Calculated properties

According to r2SCAN molecular dynamics, the aluminum recoil atom in cubic AlSb (space group F-43m) (struck atom coordinated to 4 Sb, 144 atoms per cell, 0 K, momentum transfer along [1 1 0.17], 28° off the direction to a bonded atom, Al lying 4.3 Å downrange at a lateral offset of 0.5 Å) (remark: not checked against measurements) has a threshold displacement energy (for any lasting damage) of 15.0 eV and a threshold displacement energy (for a Frenkel pair, not necessarily of the struck atom) of 16.4 eV.
According to r2SCAN molecular dynamics, the arsenic recoil atom in cubic AlAs (space group F-43m) (PKA coordinated by 4 Al, 144-atom supercell, 0 K, recoil direction [-0.2 -1 -0.57], 29° from the direction to a bonded neighbor, impact parameter 1.2 Å with the Al atom 2.1 Å ahead) (remark: not checked against measurements) has a threshold displacement energy (for any lasting damage) of 28.4 eV and a threshold displacement energy (for a Frenkel pair, not necessarily of the struck atom) of 28.4 eV.